## ZrSn$_{2}$S$_{6}$ [P$\bar{3}$m1], Ta incorporated on the Zr sublattice, 1 out of 4
PBE0 results
remark: doubtful
total magnetization of the cell: 0.500 μ_B
largest local spin magnetic moment μ$_{spin}$: 0.158 μ_B

## MgAl [Fd$\bar{3}$m], (001) slab, film 4.2 angstroms in thickness
DFT (LDA) results
remark: doubtful: it includes the strain energy of another functional's geometry
surface energy per unit area: 0.99 J/m2

## A7 P [R$\bar{3}$m]
r²SCAN+D3(BJ) results
remark: doubtful: differences from other cells or methods may come from unequal k-meshes, smearings or other settings
K$_{0}$: 68 GPa
measured: bulk modulus = 46 GPa (rhombohedral, powder, high-pressure phase, extrapolated to zero pressure, diamond anvil XRD)

## CoSi, (110) slab, ~10 Å thick, outermost Co replaced by Ir
DFT (LDA) results
net magnetization: 0.10 μB/atom